First-principles data

Compound & Case & Functional & m(MoBr) within the atomic spheres at t = 172.03 fs [μ_B] & m(MoBr) within the atomic spheres at t = 232.03 fs [μ_B] & m(MoBr) within the atomic spheres at t = 316.03 fs [μ_B] \\
\hline
initially bare Mo(110), then modified (added Br: 1.2 per nm²) & recoil ejection of MoBr from the surface, kick along the outward normal to the group MoBr as a whole with ligands that it shared with its neighbours, which has 10 Mo-Mo and 2 Br-Mo bonds to the surface and whose Mo lies 2.09 Å below the highest atom, 0.84 nm² cell at 0 K, one trajectory after a recoil of 9.467 eV & r2SCAN molecular dynamics & 3.91 & 4.03 & 4.06 \\